HSE run on orthorhombic disilicon dinitride oxide (Si₂ON₂) [#36], lithium substitutional on silicon (LiSi) (remark: a further charge may be stable) finished: maximum stable charge state = 3 e, lowest stable defect charge state = -3 e
HSE run on Al on Mo's site in free-standing monolayer 2H-MoTe2 (remark: a charge is only barely stable) finished: highest stable charge state = 1 e, lowest thermodynamically stable charge state = -2 e